DFT results

Mg$_2$ScTa (Pmm2, no. 25) | DFT-PBEsol | a: 2.901 Å | unit cell dimension b: 5.275 Å | cell parameter along the c axis: 5.258 Å | volumetric mass density: 5.665 g/cm3 | mean nearest-neighbour (NN) spacing: 2.901 Å | minimum first-shell distance around Sc: 2.901 Å
MnCoTe$_2$ (P-3m1, no. 164) | DFT-PBEsol (remark: doubtful: it relaxed to a cell whose proportions differ from the given one's by over 8%) | magnetic moment per atom: 0.76 μ_B/atom
ZrTi6N7 (C2/m), -0.8% biaxial strain in the (001) plane | DFT (r2SCAN) | a: 13.17 Å | unit cell dimension b: 3.009 Å | cell parameter along the c axis: 7.476 Å | volumetric mass density: 5.756 g/cm3 | mean nearest-neighbour (NN) spacing: 2.092 Å | minimum first-shell distance around Ti: 2.044 Å
HgZnSTe (R3m, no. 160) | Stillinger-Weber (force field) | arithmetic mean of the Voigt and Reuss shear moduli: 22.20 GPa | E$_{Hill}$: 60.66 GPa | elastic constant C$_{11}$: 113.0 GPa | elastic constant C$_{12}$: 64.89 GPa | elastic constant C$_{13}$: 56.50 GPa | elastic constant C$_{33}$: 100.7 GPa
antiperovskite Ni$_3$ZnN, at the lattice parameters of Ni$_3$ZnC | WC | magnetic moment per atom: 0.00 μ_B/atom
Ag2Se (Fm-3m), +2.4% biaxial strain in the (001) plane | DFT-PBE | volumetric mass density: 7.290 g/cm3 | mean nearest-neighbour (NN) spacing: 2.796 Å | minimum first-shell distance around Ag: 2.796 Å | maximum first-shell bond length around silver: 2.796 Å | ε$_{zz}$ (z normal to the (001) plane): -4.175 % [experiment: unstrained Ag2Se (orthorhombic, P212121): density 8.237 g/cm³ (293 K, X-ray diffraction)]
AgTaO3 (R-3c) | DFT-PBEsol | volumetric mass density: 9.345 g/cm3 | mean nearest-neighbour (NN) spacing: 2.066 Å | a: 5.478 Å | cell parameter along the c axis: 13.82 Å | average nearest-neighbor distance at the 6-coordinate Ag site: 2.590 Å [experiment: AgTaO3 (perovskite type): density 9.244 g/cm³ (X-ray cell volume)]
SnO, sheet, +2% uniaxial strain in its plane, at right angles to a shortest lattice vector | DFT-PBEsol | calculated direct band gap: 2.727 eV
Ag$_5$PS$_4$ (Cmc2$_1$, no. 36) | MACE-MPA-0 (machine-learned potential) | arithmetic mean of the Voigt and Reuss shear moduli: 6.41 GPa | E$_{Hill}$: 16.98 GPa | isotropic Poisson ratio (VRH): 0.325 | polycrystalline longitudinal sound velocity: 2.195 km/s | v$_t$ (polycrystal): 1.119 km/s | elastic Debye temperature θ$_D$: 131.9 K
GePH$_6$F, sheet | DFT (r2SCAN) | average nearest-neighbor distance at the 3-coordinate Ge site: 1.522 Å
HfSnS$_4$ (P3m1, no. 156) | WC | calculated direct band gap: 1.650 eV
VS$_2$, sheet | revPBE (remark: doubtful) | mean density of states in a window of roughly ±0.2 eV centred on E$_F$: 0.463 states/eV per atom | highest spin moment of any atom: 0.672 μB
ScCrH2 (Pmmm) | DFT (LDA) | mean density of states in a window of roughly ±0.2 eV centred on E$_F$: 0.424 states/eV per atom | average Fermi velocity: 3.258 10⁵ m/s | electron spin polarization in an energy window around E$_F$: -12.27 % | highest spin moment of any atom: 2.528 μB
Zn$_2$GaIn$_3$O$_8$ (R-3m, no. 166), (0001) plane strained biaxially by +2.4% | DFT (r2SCAN) | ε$_{zz}$ (z normal to the (0001) plane): -1.862 %
cubic SrMoO$_3$, at 2 GPa | DFT-PBEsol | average volume per atom: 12.2 Å³/atom
GeSiN$_2$O (P2$_1$, no. 4), (100) plane strained biaxially by +1.5% | DFT-PBE (remark: doubtful) | hole effective mass (harmonic mean over directions): 6.438 m₀